DFT results

- Pb2Cd2S3Te (P1), neutral Cd-on-Pb antisite (next to 5 S and 1 Te), 32-atom cell: MN12-SX calculated maximum bandgap in the neighbourhood of the Fermi energy 1.475 eV, calculated gap between the highest occupied and lowest unoccupied levels 1.475 eV
- Ni₃Cu(11-20) slab (R-3m, no. 166), 7.4 Å film: BEEF-vdW WF 4.60 eV